DFT results

At the DFT-LDA level, orthorhombic Sn₂Si₂CGe₃ in Amm2 (-3% uniaxial deformation along [001]) (remark: doubtful: the k-mesh, or the interpolation on it, may be too coarse) shows a density of states within about 0.2 eV of the Fermi level of 0.151 states/eV per atom.
At the PET-OMat-S+D3(BJ) (machine-learned potential) level, hexagonal ordered Ba₀.₂₅Ca₀.₇₅O in P6₃/mmc shows a shear modulus (Hill average) of 45.42 GPa, a Young's modulus (Hill average) of 117.0 GPa, an elastic constant C11 of 154.8 GPa, an elastic constant C12 of 78.27 GPa, an elastic constant C13 of 28.97 GPa and an elastic constant C33 of 246.0 GPa.
At the PET-OMAD-S (machine-learned potential) level, InAl2NAs2 in Immm shows a volume of 16 Å³ per atom.
At the r2SCAN-L level, monoclinic Sr₂N₂Cl in C2/c shows a density of states within about 0.4 eV of the Fermi level of 0.417 states/eV per atom.